DFT results

With r2SCANh, we obtain for InGa₇N₈ [Cm] a volume per atom of 12 Å³/atom.

With r2SCAN+rVV10, we obtain for Ge2Se3 [Cmcm] a volume per atom of 28 Å³/atom.

With DFT-PBEsol, we obtain for BaAg₈ [Cmcm] a volume per atom of 22 Å³/atom.

Calculations on Ti₃N₂Se [P6₃/mmc] with DFT (r2SCAN) yield a volume per atom of 12 Å³/atom.

With r2SCAN+rVV10, we obtain for Hf5AuBi2 [Cmcm] a volume per atom of 22 Å³/atom.

Calculations on NiTi₂O₅ [C2/c] with DFT (r2SCAN) yield a volume per atom of 10 Å³/atom.

With r2SCAN+U, we obtain for stoppaniite (Be₃Fe₂Si₆O₁₈) a volume per atom of 12 Å³/atom.

Calculations on Th(CN₂)₂ [Fddd] with r2SCAN+rVV10 yield a volume per atom of 13 Å³/atom.